Calculated properties

Within SevenNet-0 (machine-learned potential), Lu2BiAsO8 [C2] is found to have a Voigt–Reuss–Hill shear modulus of 26.45 GPa, a VRH-averaged elastic modulus E of 74.50 GPa, a Hill-averaged Poisson ratio of 0.408, a longitudinal wave velocity of the polycrystalline aggregate of 4.476 km s⁻¹, a speed of sound (shear waves, polycrystal) of 1.764 km s⁻¹ and a Debye temperature (elastic) of 257.2 K. NiGa2S4 [C2/m] (-3% uniaxial strain along [010]) was studied in rVV10, where its lattice parameter a equals 6.411 Å, its b lattice parameter equals 3.561 Å, its length of lattice vector c equals 12.14 Å, its mass density equals 3.912 g/cm³, its mean distance to the closest neighbouring atom equals 2.299 Å and its shortest S–X distance (X in the first shell) equals 2.247 Å. CsAgSe [P4/nmm] was studied in SG4 (remark: doubtful), where its m_h* (harmonic average over directions) equals 0.610 m₀. Zr6Si2P [P-62m] was studied in PET-MAD-S 1.6 (machine-learned potential), where its minimum optical phonon frequency ω_min at the Γ point (imaginary modes negative) equals 92.63 1/cm. Within AM05, Y2Lu2O [P4/mmm] is found to have an atomic volume of 22.4 A^3/atom. Within r2SCAN, GeSn2Te3 [P-3m1, no. 164] is found to have an atomic volume of 30.2 A^3/atom. Al4Ge3P4Si [Cm, no. 8] (-2% biaxial strain parallel to (001)) was studied in PBEsol, where its atomic volume equals 20.5 A^3/atom. GeH6Rb2Si [Pm, no. 6] was studied in PBEsol, where its direction-averaged optical dielectric constant equals 3.901 and its static refractive index n(0) averaged over directions equals 1.975. AsTeY [P4/nmm, no. 129] (in the ScAsTe lattice) was studied in MACE-MPA-0 (machine-learned potential) (remark: without LO-TO splitting), where its ω_max(Γ) equals 221 1/cm. BiS2Te [C2, no. 5] was studied in rVV10, where its average distance from the Bi site to its 3 nearest neighbors equals 2.808 Å. Within HSE06+D3, Cl3Ga [P-1, no. 2] (pressure: 1.5 GPa) is found to have a calculated band gap E_g of 5.45 eV. Within WC, AuMoZr2 [P4/mmm, no. 123] is found to have a calculated band gap E_g of 0.00 eV. CGeSi4 [Imm2, no. 44] was studied in r2SCAN (remark: without LO-TO splitting), where its ω_max(Γ) equals 588 1/cm. Within MACE-MPA-0 (machine-learned potential), CuLaPdY [Amm2, no. 38] is found to have a Voigt–Reuss–Hill shear modulus of 18.39 GPa, a VRH-averaged elastic modulus E of 50.00 GPa, a Hill-averaged Poisson ratio of 0.359, a longitudinal wave velocity of the polycrystalline aggregate of 3.490 km s⁻¹, a speed of sound (shear waves, polycrystal) of 1.635 km s⁻¹ and a Debye temperature (elastic) of 190.0 K. Within HSE06, AuCl4Cs5 [I4/mmm, no. 139] is found to have a calculated band gap E_g of 3.14 eV. Within PBEsol+D3(BJ), Be2SSe [P-4m2, no. 115] is found to have an atomic volume of 15.1 A^3/atom. Within HSE06, Co2NiZnN [P4/mmm] is found to have a calculated band gap E_g of 0.00 eV. Within LDA, Hf2Si4TiW [Pmm2, no. 25] (remark: doubtful: it includes the strain energy of another functional's geometry) is found to have a ΔE_f of -0.39 eV per atom. InNV2 [R-3m, no. 166] was studied in r2SCAN (remark: without LO-TO splitting), where its ω_max(Γ) equals 612 1/cm. H6PdRb2 [Fm-3m, no. 225] was studied in sX-LDA, where its calculated band gap E_g equals 3.72 eV. Within PBEsol, NiAl2 [Cmcm] is found to have an electron-phonon coupling constant λ of 0.457 and an electron mean free path (EMFP) at 300 K of 6.574 nm. Within PBEsol, CuNa2RbS2 [I4/mmm, no. 139] is found to have a minimum optical phonon frequency ω_min at the Γ point (imaginary modes negative) of 22.02 1/cm, a direction-averaged optical dielectric constant of 3.692, a static refractive index n(0) averaged over directions of 1.921 and a birefringence (n_e − n_o) of 0.207. Within PBEsol, BaMg2O3 [Immm, no. 71] (pressure: 12 GPa) (remark: without LO-TO splitting) is found to have an ω_max(Γ) of 608 1/cm. As measured, unstrained AlP (zincblende, F-43m) has a smallest direct gap of 3.62 eV (298 K). Within HISS, zinc-blende AlP [F-43m, no. 216] (shear strain of +1.5% between the [110] and [001] directions) is found to have a calculated minimum direct energy gap of 4.646 eV.